First-principles data

A neutral Sb atom on N's site in H-terminated GaN(0001) (0.75 ML H coverage, 1.05 nm² surface cell) was studied in ωB97M-V//r2SCAN+rVV10 (remark: r2SCAN+rVV10 missed its lab check; includes a rearrangement of the surface; other bonds change too), where its E_seg (layer 6 → layer 2), negative if favorable equals -5.06 eV. Within rev-vdW-DF2//r2SCAN+rVV10, a neutral Ga atom on Al's site in H-terminated AlN(000-1) (0.75 ML H coverage, 1.00 nm² surface cell) (remark: r2SCAN+rVV10 missed its lab check) is found to have an E_seg (layer 6 → layer 2), negative if favorable of -0.07 eV and an energy change on moving the atom from the sixth to the fourth layer of -0.01 eV.